First-principles data

With SCAN, we obtain for ZrSi5C6 (P3m1) (remark: doubtful) a harmonic average of the effective mass of holes over crystal directions of 0.580 m0.

With SevenNet-0 (machine-learned potential), we obtain for MnFePdNi (P4mm) (remark: without LO-TO splitting) an ω$_{max}$(Γ) of 303 cm^-1.

With GFN1-xTB (tight binding), we obtain for CSi$_{13}$ (R3) a polycrystalline transverse sound velocity of 4.824 km/s and an elastic-constant Debye temperature T$_D$ of 589.0 K.

With SevenNet-l3i5 (machine-learned potential), we obtain for GeSi$_2$N$_4$ (Imma) (ε$_{biax}$ = +1.6% in the (001) plane) an atomic volume of 9.2 Å³/atom.

With DFT (PBEsol), we obtain for In2O3 (C2/m) (+2% biaxial strain in the (100) plane, other dimensions held) a strain energy of 9.802 meV per atom and an average in-plane stress (tensile positive) of 6.021 GPa.

Calculations on InGa$_2$AlSb$_4$ (Pmm2) with DFT (PBEsol) yield a frequency of the lowest Γ-point optical mode (negative values denote imaginary frequencies) of 37.68 cm^-1.

Calculations on Cs$_2$Pb$_2$Br$_3$I$_3$ (Pmmm) (at 0.5 gigapascals) with DFT (PBEsol) yield a largest Cs–ligand distance in the first coordination shell of 4.426 Å and a relative volume change of -2.460 %.

Calculations on K2NaAsCl6 (No. 225) (at a pressure of 4 GPa) with DFT (r2SCAN) yield a lattice parameter along the a axis of 9.892 Å, a ρ of 2.668 g cm⁻³, a mean nearest-neighbor separation of 2.648 Å, a minimum first-shell coordination distance d$_{min}$ of As of 2.423 Å, a largest As–ligand distance in the first coordination shell of 2.423 Å and a relative volume change of -11.26 %.